DFT results

Pb3SSe2 (space group P-3m1) | WC | calculated energy gap 0.29 eV
C3BrN (space group P21/m), pressure: 3 GPa | AM05 | calculated energy gap 3.16 eV